Simulation summary

With r2SCAN+rVV10, from the Fermi surface, we obtain for Zr4P3Te2 (R-3m) a ⟨ωp⟩ of 3.30 eV.
With r2SCAN, from the Fermi surface, we obtain for Pd2CaGe2 (I4/mmm) a ⟨ωp⟩ of 5.47 eV.